SnFe9Si2 (Immm, orthorhombic); MVS; magnetic moment 1.8 Bohr magnetons per atom
Cu2LiGe (Fm-3m, cubic); hybrid DFT (HSE06); theoretical energy band gap 0.0 eV
Al2Ta3Ti3C4 (P3m1, trigonal); DFT (PBEsol) (remark: without LO-TO splitting); highest Γ-point phonon frequency 675 cm-1
shcherbinaite (V2O5), (100) biaxial strain, ε = -1.5%; hybrid DFT (HSE06); theoretical energy band gap 3.3 eV [measured: unstrained V2O5 (Pmmn): band gap 2.4 eV]
ScTl2InCl6 (R3); DFT (PBEsol); hole conductivity effective mass (directional harmonic mean) 0.911 m_0; arithmetic mean of the Voigt and Reuss shear moduli 4.04 GPa; polycrystalline Young's modulus (Hill) 11.19 GPa; stiffness matrix element C11 31.55 GPa; stiffness matrix element C12 24.24 GPa
LiKO (Cmce, orthorhombic); DD-RSH-CAM; theoretical energy band gap 6.2 eV
Pd2Ta (Immm, orthorhombic), (001)-plane biaxial strain: +3.6%, cell clamped out of plane; hybrid DFT (HSE06); theoretical energy band gap 0.0 eV
PbCdSe2 (C2/m, monoclinic); PET-OMAD-S (machine-learned potential); arithmetic mean of the Voigt and Reuss shear moduli 23.56 GPa; polycrystalline Young's modulus (Hill) 62.03 GPa; max. Γ phonon freq. (computed cell) 154.1 cm-1; ΔE_mix vs. Fm-3m PbSe and Fm-3m CdSe 8.7 meV atom⁻¹; VRH Poisson's ratio 0.317; polycrystalline P-wave velocity 3.345 km s⁻¹
GaAl3P3As (Pm); TPSS (remark: doubtful: it includes the strain energy of another functional's geometry); formation enthalpy -0.5 eV atom⁻¹
Nb2CN (Pmma, orthorhombic); DFT (r2SCAN); electronic density of states near the Fermi level (within about 0.2 eV) 0.453 states/eV per atom
AlGa2AsTe3 (Cm, monoclinic); optB86b-vdW (remark: doubtful: it includes the strain energy of another functional's geometry); formation enthalpy -0.3 eV atom⁻¹
TlKS3 (Cmc21, orthorhombic); PET-OMAD-S (machine-learned potential); V/N 25 Å³/atom